{"formula": "AgP2BiSe6", "case": "nanosheet", "xc": "DFT-PBEsol", "conduction-band effective mass [m₀]": 0.17}
{"formula": "BaPd2Sb2", "sg": "I4/mmm", "case": "+3.6% uniaxial strain along [100]", "xc": "SCAN", "density of states N(E) averaged over approximately E_F ± 0.2 eV [states/eV per atom]": 0.411}
{"formula": "ScLuZr6", "sg": "P-6m2", "xc": "BEEF-vdW", "E_form [eV atom⁻¹]": 0.00}
{"formula": "La4O3", "sg": "I4/mmm", "xc": "DFT-r2SCAN", "density of states N(E) averaged over approximately E_F ± 0.2 eV [states/eV per atom]": 0.648}